First-principles data

At the TASK level, interstitial H near the Al2O3/GaAs(001) interface, the GaAs being As-terminated (in GaAs at a distance of 1.0 Å from its lower As-terminated (001) interface with Al2O3 (no. 2), 1-fold As-coordinated at q = +1, 1-fold at q = -1) (remark: one site in one model; a metastable level in HSE06; the same calculation in HSE06 missed its lab check) shows a thermodynamic charge transition level ε(+1/0) referenced to the GaAs valence band maximum of 0.83 eV and a thermodynamic charge transition level ε(0/-1) referenced to the GaAs valence band maximum of 0.37 eV.